Relaxed structures from a DFT study of Re on W's site at the 1/2⟨111⟩ edge dislocation in W (Im-3m)

They can include metastable forms and reference structures, such as a clean host or a free molecule. Learned potentials proposed many of the starting structures, and made any amorphous part.

The defect in the dipole's cell (ReW608), relaxed in PBEsol with the first 428 atoms held:
609
Lattice="39.8148 0 0 0.4843 31.2347 -2.5757 0 0 7.7272" pbc="T T T"
W 19.298 15.622 -1.289
W 0.711 15.689 -1.291
W 3.355 15.82 -1.294
W 16.659 15.759 -1.286
W 6.01 15.929 -1.294
W 14.012 15.882 -1.284
W 8.679 15.984 -1.291
W 11.351 15.967 -1.287
W 3.272 20.339 -1.292
W 16.762 20.297 -1.286
W 5.967 20.417 -1.292
W 11.377 20.444 -1.288
W 14.076 20.389 -1.286
W 8.672 20.455 -1.29
W 3.152 24.807 -1.289
W 16.925 24.777 -1.291
W 5.909 24.88 -1.291
W 8.663 24.918 -1.29
W 11.415 24.911 -1.289
W 14.168 24.861 -1.289
W 19.92 29.047 -1.291
W 40.011 29.091 -1.287
W 3.028 29.21 -1.289
W 17.08 29.177 -1.29
W 5.849 29.31 -1.29
W 14.257 29.289 -1.29
W 8.653 29.368 -1.291
W 11.45 29.361 -1.29
W 5.374 9.097 -0.057
W 7.901 9.272 -0.063
W 0.574 0.068 -0.001
W 17.627 0.074 -0.002
W 3.426 0.197 -0.001
W 14.772 0.211 -0.003
W 6.273 0.311 -0.003
W 11.928 0.324 0
W 9.102 0.365 -0.002
W 26.237 4.12 -0.001
W 29.012 4.095 0
W 31.789 4.123 0.001
W 23.455 4.192 0
W 34.573 4.195 0
W 20.657 4.295 0.002
W 37.372 4.295 -0.003
W 0.37 4.408 -0.006
W 17.84 4.415 0.005
W 3.21 4.536 -0.01
W 14.991 4.553 0.006
W 6.105 4.687 -0.01
W 12.079 4.715 -0.001
W 9.093 4.819 0
W 23.569 8.638 -0.002
W 26.292 8.576 -0.002
W 29.019 8.553 -0.001
W 31.748 8.574 0.001
W 34.474 8.634 0.002
W 20.855 8.729 0.001
W 37.193 8.722 -0.002
W 18.154 8.838 0.008
W 39.901 8.827 -0.008
W 2.76 8.949 -0.023
W 15.489 8.968 0.026
W 10.375 9.293 0.041
W 37.052 13.234 0.002
W 21.007 13.252 -0.003
W 18.364 13.384 -0.001
W 39.701 13.363 0
W 2.523 13.502 -0.004
W 15.731 13.528 0.002
W 5.157 13.643 -0.005
W 7.801 13.742 -0.004
W 13.098 13.666 0.002
W 10.452 13.753 0
W 18.472 17.949 0.001
W 2.43 18.047 -0.005
W 5.097 18.148 -0.005
W 15.82 18.071 0.002
W 7.779 18.21 -0.003
W 10.468 18.217 0
W 13.151 18.166 0.002
W 18.644 22.481 -0.005
W 2.308 22.552 -0.002
W 5.031 22.632 -0.004
W 15.933 22.578 -0.001
W 7.758 22.681 -0.003
W 10.486 22.687 -0.001
W 13.212 22.651 0
W 18.875 26.91 -0.005
W 2.158 26.983 0
W 16.072 27.02 -0.002
W 4.952 27.076 -0.002
W 7.733 27.134 -0.003
W 10.508 27.145 -0.002
W 13.285 27.104 -0.001
W 21.919 31.124 0
W 36.119 31.087 -0.002
W 38.972 31.217 -0.001
W 12.895 9.13 0.063
W 7.845 6.914 1.249
W 25.276 1.925 1.288
W 28.078 1.872 1.288
W 30.875 1.887 1.288
W 22.458 2.027 1.288
W 33.685 1.962 1.288
W 36.509 2.071 1.286
W 19.623 2.152 1.289
W 39.346 2.193 1.285
W 2.385 2.325 1.284
W 16.77 2.29 1.288
W 13.895 2.44 1.286
W 5.261 2.468 1.286
W 8.141 2.579 1.282
W 11.014 2.568 1.288
W 28.098 6.325 1.287
W 30.85 6.332 1.288
W 22.591 6.436 1.289
W 25.346 6.362 1.287
W 33.605 6.383 1.288
W 19.829 6.534 1.292
W 36.365 6.465 1.286
W 17.058 6.646 1.3
W 39.13 6.564 1.281
W 2.091 6.674 1.271
W 4.908 6.789 1.259
W 14.248 6.765 1.31
W 11.331 6.902 1.325
W 25.418 10.831 1.284
W 28.12 10.79 1.286
W 30.826 10.796 1.288
W 33.528 10.847 1.29
W 22.728 10.913 1.284
W 36.219 10.936 1.29
W 20.054 11.022 1.287
W 38.894 11.047 1.287
W 17.401 11.149 1.293
W 1.731 11.175 1.279
W 4.355 11.326 1.27
W 14.775 11.3 1.302
W 6.958 11.479 1.267
W 9.565 11.543 1.288
W 12.173 11.461 1.306
W 20.178 15.576 1.285
W 1.592 15.734 1.284
W 17.539 15.714 1.289
W 14.896 15.844 1.292
W 4.239 15.86 1.281
W 12.24 15.945 1.29
W 6.899 15.955 1.283
W 9.57 15.986 1.287
W 1.483 20.271 1.284
W 17.653 20.261 1.288
W 4.169 20.369 1.283
W 6.868 20.435 1.285
W 12.278 20.431 1.289
W 14.973 20.361 1.29
W 9.574 20.457 1.287
W 1.309 24.746 1.289
W 17.845 24.745 1.283
W 4.072 24.835 1.286
W 15.086 24.836 1.286
W 6.828 24.898 1.285
W 9.58 24.921 1.286
W 12.332 24.899 1.287
W 20.871 29.001 1.285
W 1.141 29.131 1.288
W 18.025 29.135 1.285
W 3.97 29.246 1.286
W 6.786 29.336 1.285
W 12.383 29.343 1.285
W 15.196 29.255 1.286
W 9.586 29.374 1.285
W 3.644 8.994 2.544
W 6.228 9.16 2.504
W 8.746 9.3 2.54
W 18.579 0.028 2.575
W 1.525 0.112 2.575
W 4.377 0.238 2.574
W 15.724 0.166 2.573
W 7.218 0.338 2.571
W 12.874 0.291 2.574
W 10.042 0.362 2.574
W 27.163 4.106 2.575
W 29.937 4.099 2.576
W 32.716 4.143 2.576
W 24.384 4.164 2.575
W 35.505 4.226 2.575
W 21.591 4.258 2.577
W 38.308 4.331 2.572
W 1.313 4.449 2.568
W 18.781 4.373 2.579
W 15.946 4.505 2.583
W 4.167 4.583 2.566
W 7.089 4.737 2.574
W 13.058 4.661 2.581
W 10.076 4.81 2.566
W 24.476 8.614 2.573
W 27.2 8.563 2.574
W 29.928 8.555 2.576
W 32.656 8.59 2.577
W 21.758 8.696 2.575
W 35.381 8.661 2.577
W 19.052 8.8 2.581
W 38.098 8.755 2.572
W 0.982 8.865 2.564
W 16.375 8.921 2.593
W 13.754 9.07 2.625
W 11.222 9.255 2.642
W 21.891 13.211 2.572
W 19.244 13.339 2.574
W 37.936 13.276 2.577
W 0.766 13.408 2.574
W 16.608 13.479 2.577
W 3.401 13.55 2.571
W 13.976 13.623 2.578
W 6.037 13.683 2.571
W 11.336 13.732 2.577
W 8.685 13.758 2.573
W 19.353 17.905 2.576
W 0.66 17.966 2.572
W 16.705 18.033 2.577
W 3.317 18.084 2.57
W 14.043 18.138 2.578
W 5.99 18.174 2.571
W 8.675 18.219 2.573
W 11.364 18.205 2.576
W 16.838 22.548 2.574
W 3.215 22.581 2.572
W 14.12 22.63 2.576
W 5.939 22.653 2.572
W 8.667 22.688 2.573
W 11.395 22.68 2.575
W 19.814 26.871 2.57
W 40.102 26.911 2.577
W 3.09 27.016 2.574
W 17.005 26.986 2.572
W 5.88 27.1 2.573
W 8.658 27.144 2.573
W 11.433 27.137 2.574
W 14.212 27.08 2.574
W 22.871 31.078 2.576
W 37.07 31.13 2.574
W 20.015 31.216 2.575
W 3.022 6.712 3.841
W 5.87 6.835 3.829
W 5.223 11.382 3.842
W 7.826 11.514 3.846
W 26.212 1.9 3.864
W 29.01 1.869 3.864
W 31.81 1.906 3.864
W 23.399 1.989 3.863
W 34.625 1.996 3.863
W 20.57 2.109 3.864
W 37.454 2.111 3.861
W 0.48 2.236 3.86
W 17.724 2.243 3.864
W 3.342 2.372 3.86
W 14.856 2.39 3.862
W 6.223 2.512 3.862
W 11.973 2.532 3.86
W 9.099 2.584 3.859
W 26.263 6.345 3.862
W 29.015 6.322 3.863
W 31.768 6.345 3.864
W 23.51 6.408 3.863
W 34.524 6.407 3.863
W 20.75 6.499 3.866
W 37.286 6.497 3.86
W 0.238 6.599 3.854
W 17.984 6.607 3.872
W 15.193 6.724 3.884
W 8.96 6.919 3.85
W 12.319 6.864 3.899
W 26.318 10.813 3.861
W 29.022 10.786 3.862
W 31.728 10.808 3.864
W 23.624 10.882 3.859
W 34.427 10.874 3.866
W 20.943 10.983 3.861
W 37.113 10.971 3.865
W 18.283 11.105 3.866
W 39.78 11.088 3.86
W 2.609 11.222 3.852
W 15.648 11.246 3.874
W 13.041 11.413 3.883
W 10.437 11.53 3.874
W 39.646 15.643 3.862
W 18.419 15.668 3.863
W 2.473 15.778 3.858
W 15.778 15.802 3.867
W 5.124 15.897 3.857
W 13.127 15.916 3.867
W 7.788 15.974 3.86
W 10.46 15.981 3.864
W 18.542 20.222 3.863
W 2.377 20.306 3.859
W 15.868 20.331 3.865
W 5.068 20.395 3.859
W 7.77 20.447 3.861
W 13.178 20.412 3.865
W 10.476 20.453 3.863
W 18.767 24.71 3.857
W 2.231 24.778 3.863
W 16.005 24.808 3.861
W 4.99 24.859 3.861
W 7.746 24.911 3.861
W 10.498 24.919 3.862
W 13.25 24.882 3.862
W 39.063 29.049 3.864
W 18.971 29.092 3.86
W 2.086 29.171 3.863
W 16.137 29.217 3.861
W 4.91 29.28 3.861
W 13.319 29.319 3.861
W 7.72 29.356 3.861
W 10.518 29.371 3.861
W 16.676 0.12 5.149
W 5.325 0.277 5.149
W 13.822 0.253 5.149
W 8.161 0.356 5.148
W 36.438 4.259 5.149
W 39.246 4.369 5.146
W 2.259 4.491 5.142
W 5.133 4.634 5.141
W 11.078 4.768 5.137
W 25.384 8.593 5.149
W 39.001 8.79 5.146
W 1.873 8.905 5.135
W 4.513 9.043 5.108
W 7.064 9.223 5.073
W 22.777 13.173 5.147
W 20.125 13.295 5.148
W 1.645 13.455 5.149
W 4.278 13.598 5.146
W 6.918 13.717 5.147
W 1.544 18.008 5.147
W 4.206 18.118 5.146
W 6.884 18.195 5.147
W 17.742 22.515 5.148
W 4.122 22.608 5.147
W 6.848 22.669 5.148
W 17.939 26.949 5.147
W 6.806 27.119 5.148
W 9.583 27.148 5.149
W 15.141 27.052 5.149
W 39.438 0.025 5.15
W 2.475 0.155 5.151
W 10.984 0.347 5.151
W 25.311 4.14 5.151
W 28.088 4.098 5.151
W 30.863 4.108 5.152
W 22.524 4.224 5.152
W 33.644 4.167 5.151
W 19.72 4.334 5.154
W 16.896 4.459 5.158
W 14.028 4.606 5.156
W 8.095 4.783 5.159
W 28.11 8.556 5.15
W 30.838 8.562 5.152
W 33.565 8.611 5.153
W 22.663 8.666 5.15
W 36.287 8.69 5.151
W 19.952 8.763 5.154
W 17.263 8.878 5.163
W 14.616 9.017 5.187
W 12.057 9.2 5.225
W 9.556 9.3 5.156
W 38.819 13.319 5.152
W 17.486 13.431 5.151
W 14.854 13.577 5.154
W 12.218 13.703 5.154
W 9.568 13.762 5.15
W 17.589 17.992 5.153
W 14.932 18.106 5.154
W 9.572 18.221 5.15
W 12.259 18.189 5.153
W 1.403 22.52 5.151
W 15.027 22.606 5.151
W 9.577 22.69 5.15
W 12.304 22.668 5.151
W 1.223 26.947 5.152
W 4.022 27.047 5.15
W 12.358 27.123 5.15
W 23.822 31.034 5.152
W 20.968 31.17 5.151
W 38.021 31.173 5.15
W 27.145 1.883 6.44
W 29.943 1.875 6.44
W 32.746 1.932 6.439
W 24.338 1.955 6.439
W 35.567 2.032 6.438
W 21.515 2.067 6.44
W 18.675 2.197 6.44
W 38.399 2.151 6.436
W 1.431 2.28 6.436
W 15.814 2.339 6.439
W 4.301 2.42 6.437
W 12.933 2.49 6.436
W 7.182 2.55 6.436
W 10.057 2.582 6.439
W 27.181 6.332 6.438
W 29.933 6.325 6.439
W 24.428 6.383 6.439
W 32.686 6.362 6.44
W 35.444 6.435 6.438
W 21.671 6.467 6.441
W 38.208 6.53 6.435
W 1.163 6.636 6.426
W 18.907 6.569 6.446
W 3.961 6.749 6.413
W 6.849 6.882 6.393
W 27.219 10.799 6.437
W 29.924 10.788 6.439
W 32.629 10.825 6.441
W 21.835 10.947 6.436
W 24.52 10.855 6.435
W 35.324 10.903 6.442
W 38.005 11.008 6.439
W 0.849 11.131 6.433
W 19.167 11.063 6.44
W 16.523 11.196 6.447
W 3.483 11.273 6.424
W 6.089 11.435 6.417
W 8.694 11.537 6.429
W 16.128 6.685 6.456
W 13.293 6.811 6.466
W 10.273 6.922 6.451
W 13.906 11.357 6.457
W 11.304 11.501 6.455
W 29.91 19.703 -1.282
W 27.304 19.753 -1.31
W 32.513 19.802 -1.265
W 24.7 19.897 -1.308
W 35.119 19.965 -1.274
W 22.08 20.051 -1.297
W 37.75 20.11 -1.284
W 0.593 20.234 -1.29
W 19.432 20.182 -1.29
W 28.261 24.316 -1.31
W 25.29 24.439 -1.314
W 34.627 24.49 -1.265
W 22.464 24.559 -1.306
W 37.43 24.606 -1.276
W 0.387 24.713 -1.285
W 19.688 24.673 -1.296
W 28.535 28.656 -1.29
W 31.404 28.681 -1.285
W 25.656 28.76 -1.286
W 34.285 28.814 -1.288
W 22.777 28.908 -1.29
W 37.16 28.961 -1.287
W 31.726 24.346 -1.247
W 26.564 22.058 -0.074
W 29.023 13.023 -0.001
W 31.712 13.047 0.002
W 23.664 13.14 -0.005
W 26.337 13.057 -0.004
W 34.389 13.124 0.003
W 26.383 17.547 -0.003
W 29.033 17.486 0.001
W 31.683 17.519 0.001
W 34.322 17.641 0.003
W 23.747 17.674 -0.005
W 21.114 17.815 -0.002
W 36.954 17.785 0.001
W 39.593 17.922 -0.002
W 29.072 21.936 -0.022
W 23.992 22.232 -0.036
W 34.093 22.193 0.045
W 36.728 22.336 0.015
W 21.339 22.366 -0.013
W 39.411 22.452 0.004
W 30.475 26.436 -0.007
W 27.495 26.484 0.009
W 24.557 26.645 -0.007
W 33.449 26.597 0.007
W 36.33 26.749 0.007
W 21.697 26.785 -0.008
W 39.163 26.873 0.003
W 27.61 30.897 -0.002
W 30.434 30.883 0.001
W 24.771 30.994 0.001
W 33.266 30.96 0.001
W 31.552 22.01 0.081
W 25.471 15.332 1.282
W 28.136 15.264 1.286
W 30.808 15.268 1.289
W 33.474 15.342 1.293
W 22.819 15.445 1.283
W 36.124 15.463 1.291
W 38.766 15.597 1.288
W 28.168 19.719 1.274
W 30.776 19.73 1.304
W 25.568 19.845 1.267
W 33.381 19.854 1.31
W 22.956 20.003 1.275
W 35.993 20.017 1.299
W 20.317 20.14 1.284
W 38.633 20.153 1.29
W 29.472 24.3 1.298
W 26.26 24.391 1.253
W 32.715 24.396 1.322
W 23.398 24.52 1.266
W 35.569 24.53 1.307
W 20.611 24.636 1.277
W 38.356 24.643 1.296
W 26.617 28.716 1.29
W 29.491 28.654 1.289
W 32.363 28.72 1.288
W 23.734 28.859 1.286
W 35.247 28.866 1.288
W 38.112 29.005 1.289
W 27.417 22.013 2.502
W 24.864 22.184 2.527
W 27.232 13.039 2.572
W 29.92 13.024 2.576
W 24.553 13.107 2.571
W 32.606 13.067 2.578
W 35.279 13.157 2.579
W 27.265 17.517 2.573
W 29.914 17.486 2.576
W 24.624 17.627 2.571
W 32.561 17.558 2.577
W 35.199 17.688 2.579
W 21.992 17.769 2.573
W 37.832 17.832 2.576
Re 29.883 21.905 2.592
W 32.376 22.075 2.647
W 34.959 22.246 2.608
W 22.23 22.325 2.557
W 19.547 22.443 2.569
W 37.616 22.377 2.586
W 0.499 22.487 2.577
W 28.5 26.435 2.586
W 31.477 26.48 2.57
W 25.524 26.593 2.567
W 22.644 26.741 2.567
W 34.417 26.652 2.583
W 37.278 26.792 2.582
W 28.553 30.881 2.576
W 31.375 30.9 2.578
W 25.72 30.955 2.576
W 34.215 31 2.576
W 26.435 19.794 3.839
W 23.829 19.952 3.848
W 27.23 24.352 3.825
W 24.338 24.482 3.839
W 21.536 24.598 3.85
W 26.357 15.301 3.859
W 29.027 15.257 3.862
W 31.698 15.286 3.866
W 23.702 15.404 3.858
W 34.358 15.38 3.868
W 21.059 15.532 3.86
W 37.005 15.507 3.866
W 29.041 19.704 3.858
W 31.648 19.756 3.882
W 34.247 19.913 3.881
W 21.199 20.096 3.857
W 36.869 20.065 3.871
W 39.519 20.195 3.863
W 30.709 24.296 3.878
W 33.678 24.447 3.89
W 36.502 24.568 3.879
W 39.279 24.679 3.869
W 27.576 28.679 3.863
W 30.447 28.658 3.867
W 24.694 28.809 3.863
W 33.324 28.765 3.863
W 36.204 28.914 3.865
W 21.822 28.956 3.862
W 28.127 13.027 5.149
W 25.445 13.081 5.147
W 25.502 17.585 5.147
W 22.869 17.721 5.147
W 28.239 21.959 5.089
W 25.718 22.126 5.088
W 23.114 22.279 5.126
W 20.445 22.405 5.142
W 26.5 26.539 5.149
W 23.597 26.695 5.143
W 20.753 26.829 5.145
W 30.816 13.033 5.153
W 33.499 13.093 5.154
W 36.167 13.194 5.155
W 28.145 17.491 5.151
W 30.797 17.5 5.152
W 33.442 17.596 5.153
W 36.076 17.737 5.154
W 20.235 17.861 5.151
W 38.712 17.878 5.15
W 30.708 21.954 5.205
W 33.23 22.137 5.209
W 35.839 22.292 5.174
W 38.512 22.415 5.158
W 29.49 26.411 5.152
W 32.469 26.539 5.155
W 35.377 26.702 5.159
W 38.222 26.834 5.156
W 26.666 30.922 5.15
W 29.493 30.875 5.152
W 32.32 30.926 5.154
W 35.165 31.041 5.151
W 27.246 15.281 6.436
W 29.917 15.256 6.44
W 32.586 15.313 6.443
W 24.585 15.366 6.434
W 35.242 15.42 6.443
W 21.939 15.488 6.435
W 37.886 15.552 6.441
